Simulation summary

* monoclinic zirconium oxide (P2₁/c), Tc-on-Zr substitution (Tc_Zr), net spin moment: 1 μB for charge -4, 0 μB for charge -5: HISS (remark: one charge is never the lowest (negative U); the host also self-traps holes; such values missed their lab check) vertical emission energy if radiative (hole capture at charge -5) 4.79 eV
* monoclinic gallia, vacancy–N complex (Vac_Ga–N_O), Ga site: 4-fold O coordination, mean distance 1.84 Å, O site: 3-fold Ga coordination, mean distance 1.91 Å, net moment 1 μB (q = +3) and 0 μB (q = +2), metastable geometry for q = +2: HISS (remark: one charge is never the lowest (negative U); the same atoms are lower as another defect; it has rearranged away from the named sites; the host also self-traps holes; such values missed their lab check) vertical emission energy if radiative (hole capture at charge +2) 0.54 eV, vertical photoionization energy (hole release from charge +3) 4.76 eV
* alpha-quartz silicon dioxide (P3₂21), O–Zr complex (Oᵢ–Zr_Si), total spin moment of 1 μB in the -1 charge state and 0 μB in the -2 charge state, with a metastable structure in the -1 charge state: r2SCAN meta-GGA (remark: such energies were too low in their lab check) vertical emission energy if radiative (electron capture at charge -1) 1.34 eV, vertical photoionization energy (electron release from charge -2) 4.72 eV, vertical emission energy if radiative (hole capture at charge -2) 1.89 eV, vertical photoionization energy (hole release from charge -1) 5.27 eV
* α-aluminium oxide (R-3c), As-on-O substitution (As_O), total spin moment of 0 μB in the +3 charge state and 1 μB in the +2 charge state, with a metastable structure in the +2 charge state: r2SCAN meta-GGA (remark: it has rearranged away from the named sites; one charge is never the lowest (negative U); such energies were too low in their lab check) vertical emission energy if radiative (electron capture at charge +3) 1.78 eV, vertical photoionization energy (electron release from charge +2) 5.46 eV, vertical emission energy if radiative (hole capture at charge +2) 1.69 eV, vertical photoionization energy (hole release from charge +3) 5.37 eV